Calculated properties

Formula & Symmetry & System & Theory & Remark & Result \\
\hline
gaseous Ta(NtBu)(OH)3 & - & name: (tert-butylimido)trihydroxotantalum & binary-encounter-Bethe (BEB) theory on Hartree-Fock orbitals with an ωB97M-V threshold & not checked against measurements; Hartree-Fock's electronic state may differ from DFT's & 10 eV total electron ionisation (EI) cross-section 0.305 Å²; 12 eV total electron ionisation (EI) cross-section 0.902 Å²; 15 eV total electron ionisation (EI) cross-section 2.32 Å²; 20 eV total electron ionisation (EI) cross-section 6.70 Å²; 30 eV total electron ionisation (EI) cross-section 13.6 Å²; 50 eV total electron ionisation (EI) cross-section 19.7 Å² \\
carbon-depositing step COH* → OH* + C* on the (0001) face of cobalt & - & - & RPBE//rev-vdW-DF2 & - & intrinsic activation energy of the surface step, from the adsorbed reactant 1.68 eV \\
amorphous In-Zn oxide (In:Zn = 1:1) & - & O atom (neighbours In at 2.08 Å (which has 5 O), In at 2.10 Å (5 O), In at 2.21 Å (6 O), In at 2.29 Å (5 O)), defect-free, quenched sample 3, 1 eV broadening, energy scale calibrated to ZnO's measured peak & LAK with a full core hole on r²SCAN geometries & such values missed their lab check; a learned potential made the glass & O K-edge absorption onset at a cross section of 0.25 Mb 531.45 eV; center of gravity of the O K-edge absorption from 528 to 548 eV 538.68 eV; energy position of peak 1 of 3 in the O K-edge X-ray absorption near-edge structure 532.9 eV; hν at the 2nd of 3 O K-edge absorption maxima 537.2 eV; O K-edge absorption peak energy (3rd of 3 peaks) 542.5 eV \\
β-Si3N4 & - & Al_{Si} center, charge state -1, free-carrier scattering neglected, defect concentration 1 × 10²⁰ cm⁻³, directionally averaged & r²SCAN + T-matrix and Boltzmann transport & this method missed its lab check on dopants that give free carriers; the defect's scattering is probably a little low; this method makes the pure crystal's conductivity far too high & phononic thermal conductivity kph at 200 K 273 W m⁻¹ K⁻¹; phononic thermal conductivity kph at 400 K 116 W m⁻¹ K⁻¹; phononic thermal conductivity kph at 600 K 72.4 W m⁻¹ K⁻¹ \\
hcp Ru & P63/mmc & Ga_{Ru} center & r2SCAN & the same calculation in PBEsol missed its lab check & trace of the relaxation volume tensor 0.8 Å³; biaxial strain coefficient of the formation energy, (001) plane, tensile strain positive 7 meV/%; strain derivative of the defect formation energy under uniaxial tension along [100] 3 meV/% \\
gas-phase reaction CH3CH2SH + Si(CH3)(OSiH3)3 → CH4 + Si(OSiH3)3(SCH2CH3) & - & second reactant: a molecular model of a methyl; surface modeled: a low-k organosilicate & transition-state theory with Eckart tunneling on PBE0-D3(BJ)//ωB97X-D3(BJ) & not checked against measurements & log10 rate constant (cm3 molecule-1 s-1, 100 °C, high-P limit) -45.5; log10 rate constant (cm3 molecule-1 s-1, 200 °C, high-P limit) -39.4; log10 rate constant (cm3 molecule-1 s-1, 300 °C, high-P limit) -35.3; log10 rate constant (cm3 molecule-1 s-1, 400 °C, high-P limit) -32.4 \\
clean (110)-oriented RuAl surface & - & Hf atom (bonded to 4 I, and to 2 Ru and 2 Al of the surface) of intact adsorbed HfI4, surface coverage 1.00 nm⁻² & r²SCAN+rVV10 & partly dissociated, with a bond stretched by over 18% & smallest bonded Hf–I distance 2.96 Å; d_max(Hf–I) 3.28 Å; d(Hf–Ru_surf) 2.52 Å; d(Hf–Al_surf) 2.97 Å; vertical distance above the highest heavy atom of the adsorbate-free surface 2.1 Å \\
amorphous InGaZnO4 with 6.9 OH per nm² & - & reaction O-H* + O-HfCl3* → (O)2HfCl2* + HCl (later ligand exchange; following O-H* + HfCl4 → O-HfCl3* + HCl; the grafted Hf is bonded to one O and one OH of the surface), 1.16 nm² cell & RPBE//r²SCAN+rVV10 & r2SCAN+rVV10 missed its lab check on barriers; a higher saddle may lie on the way; no saddle was found; one patch of a glass that a learned potential made & ΔE‡ 1.05 eV \\
Rh(CH2CHCH2)3* dissociation to Rh(CH2CHCH2)2(CH2CHCH)* + H* at the (211) surface of rhodium & - & - & r²SCAN+rVV10//rev-vdW-DF2 & the same calculation in rev-vdW-DF2 missed its lab check; it probably has a faster way to split; the slab's lower magnetic state isn't used & intrinsic activation energy of the surface step, from the adsorbed reactant 0.53 eV; transition-state energy relative to the gas-phase reactant -4.45 eV \\
gas-phase reaction Zn(OEt)2 → Zn(OEt) + OEt & - & - & PBE0-D3(BJ) & not checked against measurements & BDE_298 326.2 kJ/mol; ΔS_rxn at 298 K and 1 bar 190 J/(mol K) \\
one Ir adatom on free-standing monolayer 1H-MoS2 with a 21.8° pentagon/heptagon tilt grain boundary (S-S bonded) & - & adsorbed state, 120-atom supercell of the sheet & r²SCAN+rVV10 & the cell has a second, opposite boundary & E_HOMO − E_vac (atom side) -5.50 eV; LUMO level, with the atom-side vacuum level as zero -5.44 eV \\
single Mo adatom on α-cristobalite SiO2(101) with 2.4 OSiMe3 and 2.4 OH per nm² & - & unreacted adsorbed state & HSE06+D3(BJ)//r²SCAN+rVV10 & the same calculation in r2SCAN+rVV10 missed its lab check; an atom lies within the surface & energy gain on adsorption of an isolated atom, E(slab) + E(free atom) − E(adatom/slab) 0.63 eV \\
Cu replacing Mo at the (112)[1-10] STGB in C11b MoSi2 & - & substituted for the most compressed Mo atom, one solute atom per 0.82 nm² of grain boundary & r2SCAN & not checked against measurements & E_seg relative to a substitutional site in bulk MoSi2 (negative if bound) -0.65 eV \\
H_i at the (131) twin in C54 TiSi2 & - & one solute atom per 0.73 nm², Miller indices for the setting with short a, intermediate b and long c & r2SCAN & not checked against measurements & E_seg at the most stable site, relative to a bulk TiSi2 interstitial site (negative = bound) -0.27 eV \\
non-crystalline In-Ga oxide of metal composition In:Ga = 1:2 & - & O atom (neighbours Ga at 1.81 Å (which has 4 O), In at 1.98 Å (4 O); 2.3 Å from the defect) at an O vacancy (charge +1; the missing O was bonded to 2 In and 1 Ga; nearest metals Ga at 1.9 Å, In at 2.1 Å, In at 2.7 Å, Ga at 3.5 Å and Ga at 3.5 Å) & HSE06 on r²SCAN geometries & a learned potential made the glass; this form is never the stable one in HSE06 & s-orbital spin population in the atom's PAW sphere 0.003 electrons; p component of the local spin magnetization in the PAW sphere 0.031 electrons \\
a free-standing (10-10) film of 9 cation layers cut from α (corundum, R-3c) Al2O3 & - & indexed on a 4.8 × 4.8 × 13.0 Å cell, bare & r²SCAN+rVV10 & not checked against measurements & CN_eff (cation layer 1 from the surface, two-face average) 3.8; CN_eff (cation layer 2 from the surface, two-face average) 5.0; CN_eff (cation layer 3 from the surface, two-face average) 5.5; CN_eff (cation layer 4 from the surface, two-face average) 5.7; CN_eff (cation layer 5 from the surface, two-face average) 5.9 \\
monoclinic (P21/c) HfO2 with Y on 12.5% of the cation sites and F on 6.25% of the anion sites & - & stress-free, one quasi-random Hf28Y4O60F4 cell & r²SCAN+rVV10 & - & effective coordination number around F 2.9; average bond length of F 2.204 Å \\
Na interstitial in a-In2O3 & - & EF = E_CBM − Eg/2 & r2SCAN & not checked against measurements; a learned potential made the glass & charge state with the lowest formation energy 1 e \\
wurtzite AlN with Be on 4.17% of the cation sites and Hf on 4.17% of the cation sites & - & stress-free, one quasi-random Al44Be2Hf2N48 cell & HSE06 & not checked against measurements & a 3.118 Å; lattice constant c 4.962 Å \\
gas-phase reaction HfI4 + Si(OH)(OSiH3)3 → Hf(OSi(OSiH3)3)I3 + HI & - & second reactant: a molecular model of a lone silanol; surface modeled: silica & transition-state theory with Eckart tunneling on r²SCAN-D4//ωB97X-D3(BJ) & not checked against measurements; another of the model's groups binds in the highest saddle, which may lie too low; overstated, as the saddle lies below the reactants & log10 rate constant (cm3 molecule-1 s-1, 100 °C, high-P limit) -16.8; log10 rate constant (cm3 molecule-1 s-1, 200 °C, high-P limit) -16.9; log10 rate constant (cm3 molecule-1 s-1, 300 °C, high-P limit) -16.9; log10 rate constant (cm3 molecule-1 s-1, 400 °C, high-P limit) -16.9 \\
H-adsorbed Ge(100) (θ = 4.7 H/nm², clean starting surface: p(2×2), buckled dimers) & - & reaction H(g) → H(surface), surface unit cell of 1.28 nm² & RPBE//r²SCAN+rVV10 & r2SCAN+rVV10 missed its lab check on metals & mean differential reaction energy over the range from zero to this coverage -2.66 eV \\
Y4Rh9Si5 & R-3m & crystal structure from r2SCAN & PBEsol & - & (ρ₀λ)_a, constant mean free path 30.4 ×10⁻¹⁶ Ω m²; ρλ along the c axis at constant λ 11.4 ×10⁻¹⁶ Ω m²; resistivity × mean free path (constant MFP, based on direction-averaged conductivity) 19.5 ×10⁻¹⁶ Ω m² \\
uncovered (110) face of tungsten & - & surface W atom (bonded to H and 10 W, and to S of the adsorbate; 0.1 Å above the adsorbate-free surface's top heavy atom) beside reacted PhSH (split into C6H5S (on W) and H (on W)), surface coverage 0.88 nm⁻² & r²SCAN on r²SCAN+rVV10 geometries & other products may be lower & ground-state q_Bader(W) 0.28 e; q_Bader(W) with the core hole (hole charge included) -0.30 e \\
free-standing (011) slab of monoclinic (P21/c) ZrO2 with 5 cation layers & - & before adsorption & HSE06 on r²SCAN+rVV10 geometries & not checked against measurements & E_surf (mean of both faces) 1.63 J m⁻²; energy difference E − Em (m: bulk monoclinic P21/c phase) 769.9 meV per cation; magnitude of the vacuum-level offset between the two faces 0.40 eV \\
amorphous indium gallium zinc oxide with an atomic ratio of In:Ga:Zn = 4:2:3 & - & O atom (bonded to 1 In and 2 Zn; 2.86 Å from the defect) at an O vacancy holding two H (charge 0; as two H on metals; the missing O was bonded to 3 In; nearest metals In at 2.0 Å, In at 2.2 Å, In at 2.3 Å, Ga at 3.0 Å and Zn at 3.1 Å) & HSE06 on r²SCAN geometries & such values missed their lab check; a learned potential made the glass & ¹⁷O quadrupolar coupling constant C_Q 4.61 MHz \\
CH3NCH2(a) → CH2NCH2(a) + H(a) on the Si-terminated (111) face of NiSi2 & - & - & harmonic transition-state theory on rev-vdW-DF2 & this method missed its lab check on barriers & log10 k_fwd (s⁻¹) at 200 °C 5.2; log10 k_fwd (s⁻¹) at 300 °C 6.4; log10 k_fwd (s⁻¹) at 400 °C 7.3; log₁₀(k_−1/s⁻¹), reverse step, per site with θ = 1 for each reacting adsorbate, T = 300 °C 8.1; log10 of the reaction probability per incident gas molecule at 300 °C -0.2 \\
bare Mo(110) & - & ordered monolayer of the sulfonic acid C18H38O3S (R-SO3H → RSO3* + ½ H2, R = octadecyl), 4.77 molecules per nm², 1 per cell & r²SCAN+rVV10 on rev-vdW-DF2 geometries & this kind of calculation missed its lab check; such changes were mostly too negative & change in work function after coating (Δφ) -3.15 eV \\
amorphous indium gallium zinc oxide with an atomic ratio of In:Ga:Zn = 1:1:2 & - & In atom (neighbours O at 2.08, 2.11 and 2.15 Å; nearest metal Zn at 2.70 Å; 2.45 Å from the defect) with the most spin in its sphere at an O vacancy holding one H (charge 0; as H on metal; the missing O was bonded to 1 In, 1 Ga and 2 Zn; nearest metals Ga at 1.8 Å, Zn at 2.3 Å, In at 2.5 Å, Zn at 2.5 Å and Ga at 3.4 Å) & LAK on r²SCAN geometries & a learned potential made the glass; this form is never the stable one in HSE06 & s-orbital spin population in the atom's PAW sphere 0.178 electrons; p component of the local spin magnetization in the PAW sphere 0.102 electrons; on-site d spin population (PAW sphere) -0.007 electrons \\
polar orthorhombic (Pca2_1) HfO2, Gd on 6.25% of cation sites, Ce on 3.12% of cation sites, compensating O vacancies on 1.56% of O sites & - & zero stress, one Hf29Gd2CeO63 special quasirandom structure (SQS) & PBEsol & not checked against measurements & a 5.252 Å; b 5.050 Å; lattice constant c 5.087 Å \\
Hf in place of one W atom 3.1 Å below the Si-terminated tetragonal WSi2(112) surface & - & - & RPBE on rescaled rev-vdW-DF2 geometries & the same calculation in rev-vdW-DF2 missed its lab check on pure metals & E_f(Hf_W) with respect to solid Hf and W 0.14 eV; segregation energy E_seg with respect to the same type of site at a depth of 5.1 Å (negative if this site is favoured) -0.26 eV \\
gaseous Ru(PhEt) & - & PhEt: ethylbenzene & ωB97M-V//ωB97X-V & - & spin multiplicity of the ground state 3 \\
Ta & Im-3m & tin replacing tantalum at the pure screw (1/2)⟨111⟩ dislocation, b = 1/2⟨111⟩, line direction ⟨111⟩, defect spacing of 8.5 Å along the line & PBEsol & the same calculation in r2SCAN missed its lab check & Eb to the dislocation, positive if attractive 0.12 eV \\